First-principles data

compound, symmetry, functional, result
C11H10CdN2O5, P-1, r2SCAN+rVV10, slope of Eg versus pressure -182 meV/GPa; calculated dE_g/d ln V 2.73 eV; calculated volume deformation potential of the minimum direct band gap 2.73 eV; inverse volume compressibility 15.0 GPa
CrGaAl, P42/mmc, DFT-r2SCAN, Al 3p orbital occupancy per atom 2.0; Al 3p-band center vs. EF (occupied states) -3.93 eV